According to r²SCAN, orthorhombic FeIrZn [#63] has a calculated E$_{g}$ (with SOC) of 0.00 eV. At the r²SCAN level, NbFeRuIr [Pmmm] shows a calculated E$_{g}$ (with SOC) of 0.00 eV. According to r²SCAN, trigonal Rh$_{2}$Ir$_{2}$Cu [#164] has a calculated E$_{g}$ (with SOC) of 0.00 eV. According to r²SCAN, La2AgSn [P21/m] has a calculated E$_{g}$ (with SOC) of 0.00 eV.